clean RuAl(110), surface Ru atom (bonded to 6 Al and 4 Ru, and to C of the adsorbate; 0.1 Å above the adsorbate-free surface's top heavy atom) beside intact adsorbed CO, adsorption density 1.00 nm⁻²
functional: RPBE ΔSCF on r2SCAN+rVV10 geometries
remark: its lab check passed, but had no case like this
ΔBE(Ru 3d5/2) vs. the substrate peak: 0.55 eV